Calculated properties

| formula | space group | system | theory | remark | result | observed |
|---|---|---|---|---|---|---|
| MgZn₂S₃ (magnesium zinc sulfide) | #156 | +1% biaxial strain parallel to (0001) | r2SCAN meta-GGA | - | a 3.906 Å; unit cell dimension c 9.442 Å; crystallographic density D_x 3.343 g/cm³; mean NN distance 2.355 Å; minimum first-shell distance around Mg 2.410 Å; largest Mg–ligand distance in the first coordination shell 2.450 Å | - |
| MgAg2TiSe4 | I-4 | - | r2SCAN meta-GGA | - | a 6.014 Å; unit cell dimension c 11.53 Å; crystallographic density D_x 4.808 g/cm³; mean NN distance 2.488 Å; average bond length from Ag to its 4 closest atoms 2.660 Å | - |
| ordered Sr₀.₅Ca₀.₅GeSe₂ | #10 | - | r2SCAN meta-GGA | - | a 7.223 Å; b-axis length 4.167 Å; unit cell dimension c 7.242 Å; crystallographic density D_x 4.755 g/cm³; mean NN distance 2.902 Å; conventional-cell β 109.4 deg | - |
| ScBiO₃ (scandium bismuth oxide) | #9 | +3% biaxial strain parallel to (100) | DFT (PBEsol) | - | a 9.722 Å; b-axis length 5.955 Å; unit cell dimension c 10.31 Å; crystallographic density D_x 7.137 g/cm³; mean NN distance 2.117 Å; minimum first-shell distance around Bi 2.197 Å | - |
| NbS (niobium sulfide) | #187 | - | r2SCAN meta-GGA | - | a 3.300 Å; unit cell dimension c 3.314 Å; crystallographic density D_x 6.638 g/cm³; mean NN distance 2.525 Å | a = 3.32, c = 3.23 Å (WC type, S-poor, in equilibrium with Nb, X-ray powder diffraction) |
| CaGa₂Sb₂O₇ | #155 | - | r2SCAN meta-GGA | - | a 5.334 Å; unit cell dimension c 23.17 Å; crystallographic density D_x 4.670 g/cm³; mean NN distance 1.907 Å | - |
| ordered Sn₀.₄Ge₀.₆S₀.₄Se₀.₆ | #160 | - | r2SCAN meta-GGA | - | a 3.951 Å; crystallographic density D_x 5.109 g/cm³; mean NN distance 2.660 Å; minimum first-shell distance around Sn 2.683 Å | - |
| β-GaS | P63/mmc | - | r2SCAN+D3(BJ) | - | a 3.579 Å; unit cell dimension c 15.50 Å; crystallographic density D_x 3.930 g/cm³; mean NN distance 2.326 Å; minimum first-shell distance around S 2.326 Å; largest S–ligand distance in the first coordination shell 2.326 Å | a = 3.59, c = 15.44 Å (α, hexagonal), density = 3.8 g/cm³ |
| ordered SrRu₂Si₁.₅Ge₀.₅ | #38 | pressurized to 2.5 GPa | r2SCAN meta-GGA | - | a 5.995 Å; b-axis length 5.993 Å; unit cell dimension c 10.02 Å; crystallographic density D_x 6.794 g/cm³; mean NN distance 2.543 Å; minimum first-shell distance around Ru 2.349 Å | - |
| intermetallic BaCa₄Cd | #123 | +3% biaxial strain parallel to (001) | r2SCAN meta-GGA | - | a 4.108 Å; unit cell dimension c 14.97 Å; crystallographic density D_x 2.695 g/cm³; mean NN distance 3.683 Å; minimum first-shell distance around Cd 3.392 Å; largest Cd–ligand distance in the first coordination shell 3.392 Å | - |
| B7N5P2 | I-4m2 | at 5 GPa | r2SCAN meta-GGA | - | a 2.734 Å; unit cell dimension c 27.23 Å; crystallographic density D_x 3.389 g/cm³; mean NN distance 1.650 Å; minimum first-shell distance around N 1.615 Å; largest N–ligand distance in the first coordination shell 1.619 Å | - |
| Ba2PtGa | R3m | - | r2SCAN meta-GGA | - | a 4.517 Å; unit cell dimension c 26.55 Å; crystallographic density D_x 5.729 g/cm³; mean NN distance 2.983 Å | - |
| Rb₂HfBr₆ (rubidium hafnium bromide) | #87 | - | DFT (PBEsol) | - | a 7.461 Å; unit cell dimension c 10.74 Å; crystallographic density D_x 4.605 g/cm³; mean NN distance 2.818 Å; average bond length from Rb to its 12 closest atoms 3.756 Å | - |
| Al₃NPAs | #44 | - | r2SCAN meta-GGA | - | a 3.677 Å; b-axis length 3.680 Å; unit cell dimension c 15.13 Å; crystallographic density D_x 3.256 g/cm³; mean NN distance 2.184 Å; minimum first-shell distance around N 2.025 Å | - |
| K₂TeCl₄I₂ | #139 | pressurized to 4.5 GPa | r2SCAN meta-GGA | - | a 6.956 Å; unit cell dimension c 10.67 Å; crystallographic density D_x 3.869 g/cm³; mean NN distance 2.802 Å; average K-site bond length (12 nearest neighbors) 3.580 Å | - |
| ordered MgTe₀.₂Se₀.₈ | #71 | - | r2SCAN meta-GGA | - | a 3.934 Å; b-axis length 5.586 Å; unit cell dimension c 19.72 Å; crystallographic density D_x 4.330 g/cm³; mean NN distance 2.728 Å | - |
| Si₅C | #119 | +0.75% biaxial strain parallel to (001) | r2SCAN meta-GGA | - | a 3.606 Å; unit cell dimension c 15.34 Å; crystallographic density D_x 2.538 g/cm³; mean NN distance 2.175 Å; minimum first-shell distance around Si 2.060 Å; largest Si–ligand distance in the first coordination shell 2.299 Å | - |
| ZnPbP₂ (zinc lead phosphide) | #122 | +1% biaxial strain parallel to (001) | r2SCAN meta-GGA | - | a 5.797 Å; unit cell dimension c 11.48 Å; crystallographic density D_x 5.760 g/cm³; mean NN distance 2.448 Å; minimum first-shell distance around Pb 2.627 Å; largest Pb–ligand distance in the first coordination shell 2.627 Å | - |
| FrAuS | Cmcm | - | r2SCAN meta-GGA | - | a 7.211 Å; b-axis length 8.666 Å; unit cell dimension c 6.883 Å; crystallographic density D_x 6.981 g/cm³; mean NN distance 2.758 Å; average bond length from S to its 2 closest atoms 2.321 Å | - |
| Sn2Ge3Se2Te3 | Cm | - | DFT (PBEsol) | - | a 13.28 Å; b-axis length 5.964 Å; unit cell dimension c 9.433 Å; crystallographic density D_x 6.212 g/cm³; mean NN distance 2.754 Å; conventional-cell β 134.5 deg | - |
| α-cristobalite GeO₂ | #92 | +2% biaxial strain parallel to (110) | r2SCAN meta-GGA | - | a 5.006 Å; unit cell dimension c 7.256 Å; crystallographic density D_x 3.823 g/cm³; mean NN distance 1.745 Å; minimum first-shell distance around Ge 1.745 Å; largest Ge–ligand distance in the first coordination shell 1.747 Å | unstrained GeO2 (α): density = 6.239 g/cm³; unstrained GeO2 (α-cristobalite type, P41212): a = 4.99, c = 7.06 Å |
| AlSiCN | P3m1 | at 8 GPa | r2SCAN meta-GGA | - | a 3.056 Å; unit cell dimension c 4.957 Å; crystallographic density D_x 3.359 g/cm³; mean NN distance 1.827 Å; minimum first-shell distance around Si 1.792 Å; largest Si–ligand distance in the first coordination shell 1.849 Å | - |
| LaRuSi₃ (lanthanum ruthenium silicide) | #42 | - | DFT (PBEsol) | - | a 5.989 Å; b-axis length 5.966 Å; unit cell dimension c 9.915 Å; crystallographic density D_x 6.078 g/cm³; mean NN distance 2.502 Å; average bond length from Ru to its 5 closest atoms 2.358 Å | - |
| InAl₂AsSb₂ | #8 | - | r2SCAN meta-GGA | doubtful: a label or description may not fit the structure that was computed | a 7.508 Å; b-axis length 4.338 Å | - |